According to r2SCAN ΔSCF, cadmium replacing gallium adjacent to oxygen replacing phosphorus in zinc-blende gallium phosphide (charge -2, atom: Cd with 1 O at 2.32 Å, 3 P at 2.57 to 2.72 Å and 1 Ga at 2.79 Å, part of the defect) (remark: such values missed their lab check, which had only other elements; one k-point can split like atoms by about 0.3 eV) has a core-level Cd 3d binding-energy shift (relative to Cd on Ga's site at charge -1) of -0.40 eV, an initial-state part of the Cd 3d shift (relative to Cd on Ga's site at charge -1) of -0.51 eV and a final-state (screening) part of the Cd 3d shift (relative to Cd on Ga's site at charge -1) of 0.11 eV.

According to PBEsol ΔSCF on r2SCAN geometries, germanium replacing cadmium in zinc-blende cadmium telluride (charge +2, atom: Cd with 4 Te at 2.81 to 2.98 Å, 4.7 Å from the defect) (remark: such values missed their lab check, which had only other elements) has a core-level Cd 3d binding-energy shift (relative to the perfect crystal) of 0.53 eV.